## HfTi₂SiO₈ (Imm2, orthorhombic), (100) facet, film 9.6 angstroms in thickness
DFT-LDA results
EA: 6.37 eV

## ordered Ba₀.₂₅Sr₀.₇₅O₂ (Pmm2, orthorhombic)
vdW-DF-cx results
electron effective mass m*: 1.43 m0

## MoVTe₄ (P-3m1, trigonal)
DFT-LDA results
remark: doubtful: the moment doesn't fit the electron count, so bands are partly filled on this k-mesh
largest atomic spin magnetic moment: 1.211 Bohr magnetons

## Pd3Ag2Sn (Cmmm), (010) surface, 6.1 Å film
vdW-DF results
density of states within about 0.2 eV of the Fermi energy: 0.256 states/eV per atom